First-principles data

CuIn4Sb (space group C2/m) by GGA-PBEsol => polycrystalline longitudinal sound velocity 2.941 km/s, transverse sound velocity v_t of the polycrystalline aggregate 1.262 km/s, Debye temperature from elastic constants 147.4 K
GaB3P4 (space group Cm) by GGA-PBEsol => polycrystalline longitudinal sound velocity 9.046 km/s, transverse sound velocity v_t of the polycrystalline aggregate 5.643 km/s, Debye temperature from elastic constants 777.5 K
Cd2TeSe (space group P-4m2) by GGA-PBEsol => polycrystalline longitudinal sound velocity 3.382 km/s, transverse sound velocity v_t of the polycrystalline aggregate 1.585 km/s, Debye temperature from elastic constants 168.7 K
GdGaO3 (space group R3c) by HSE => polycrystalline longitudinal sound velocity 5.615 km/s, transverse sound velocity v_t of the polycrystalline aggregate 3.132 km/s, Debye temperature from elastic constants 462.9 K
MoCoRh5In (space group Pmmm) by GGA-PBEsol => polycrystalline longitudinal sound velocity 5.990 km/s, transverse sound velocity v_t of the polycrystalline aggregate 3.331 km/s, Debye temperature from elastic constants 459.3 K
Ti3MoSi2 (space group Cmmm) by GGA-PBEsol => polycrystalline longitudinal sound velocity 6.858 km/s, transverse sound velocity v_t of the polycrystalline aggregate 3.591 km/s, Debye temperature from elastic constants 489.5 K
LaHfC (space group Pmmn) by GGA-PBEsol => polycrystalline longitudinal sound velocity 3.152 km/s, transverse sound velocity v_t of the polycrystalline aggregate 1.837 km/s, Debye temperature from elastic constants 220.4 K
Mg2AlB6 (space group R-3m) by r²SCAN => polycrystalline longitudinal sound velocity 11.04 km/s, transverse sound velocity v_t of the polycrystalline aggregate 6.815 km/s, Debye temperature from elastic constants 1075 K
Fe3PtMn2 (space group Cmmm) by GGA-PBEsol (remark: doubtful) => polycrystalline longitudinal sound velocity 5.683 km/s, transverse sound velocity v_t of the polycrystalline aggregate 3.532 km/s, Debye temperature from elastic constants 514.6 K
La3Y3MgIn2Al3 (space group Imm2) by GGA-PBEsol => polycrystalline longitudinal sound velocity 4.283 km/s, transverse sound velocity v_t of the polycrystalline aggregate 2.420 km/s, Debye temperature from elastic constants 270.1 K
Y6ZnAg (space group I4/mmm) by HSE => polycrystalline longitudinal sound velocity 3.853 km/s, transverse sound velocity v_t of the polycrystalline aggregate 2.128 km/s, Debye temperature from elastic constants 229.6 K
Sc4Ru3Ir (space group Im-3m) by GGA-PBEsol => polycrystalline longitudinal sound velocity 5.414 km/s, transverse sound velocity v_t of the polycrystalline aggregate 2.821 km/s, Debye temperature from elastic constants 373.2 K